Computed values

DFT-PBE run on LaCo2Ge(11-20) surface in R-3m, No. 166, 6.1-Å-thick slab (remark: doubtful: it includes the strain energy of another functional's geometry) finished: surface energy γ = 1.27 J m-2